Calculations on monoclinic TiAlYSrO6 (P2_1) (substrate: LaAlO3(001)) with DFT-r2SCAN yield a lattice-mismatch strain on (001)-oriented cubic LaAlO3 for the best simple match of 0.6 % and a minimal coincident interface area with cubic LaAlO3(001) within 2% mismatch of 29 Å².